DFT results

Compound; Space group; System; Theory; Result; experimental value
K3Na2AlGe2S8; #1; -; r²SCAN; compression modulus 13 GPa; -
CuSbTeSe; #62; temperature: 600, bands: hse06, carriers: electrons, doping: 19; strained cells' levels (r2SCAN, without spin-orbit coupling); CBM deformation potential E_def 1.4 eV; -
Cu3Mg2TaO6; C2/m; (13-1) surface; r²SCAN; specific surface energy 0.97 J/m²; -
Bi3RuO7; P-1; gap: HSE06, wavelength: 193, thickness: 500; r²SCAN; calculated Kane parameter Ep for the transition across the lowest direct bandgap 0.06 eV; -
CaC2-type yttrium dicarbide; -; -; r²SCAN; "mass density 4.49 g/cc; cohesive energy Ec 6.81 eV/atom; N(EF) 0.247 per eV per atom"; density 4.58 g/cm³ (X-ray density), cohesive energy 6.81 eV per atom (tetragonal, atomization energy from thermochemical data at 298 K)
silicon disulfide; #122; -; an optimally tuned hybrid; calculated E_gap 5.71 eV; -
YMnGa; #74; -; r²SCAN; "shear modulus G 51 GPa; Young's modulus (Y) 123 GPa"; -
Na3PSe4; P-421c; (101) surface; r2SCAN+rVV10; specific surface energy 0.38 J/m²; -